We ran transition-state theory on r2SCAN+rVV10 (no better than guessing on published processes) on the initial uptake of tricarbonyl(trimethylenemethane)ruthenium after the inhibitor benzenethiol (100 Pa; a full layer wherever it stays) on bare Ru(0001) versus methylated amorphous SiO2 (SiOCH model) with 2.8 Si-CH3 per nm² and 1.4 OH per nm² (P_prec = 10 Pa) (remark: this method missed its lab check on sticking probabilities; first steps on ideal surfaces, not a film's selectivity; one patch of a glass that a learned potential made; the limits are for a further step that takes 1 s or no time; the slab may have a lower form; this approach missed its lab check on selectivity; uptake on Ru(0001) is rough; uptake on SiOCH may be too low) and found that its lower limit of log10 r_uptake(Ru(0001)) − log10 r_uptake(SiOCH) at 250 °C is -1.5, its lower limit of log10 r_uptake(Ru(0001)) − log10 r_uptake(SiOCH) at 350 °C is -1.3, its upper bound on log10 of the uptake-rate ratio, Ru(0001) to SiOCH, at 250 °C is -0.1 and its upper bound on log10 of the uptake-rate ratio, Ru(0001) to SiOCH, at 350 °C is 2.1.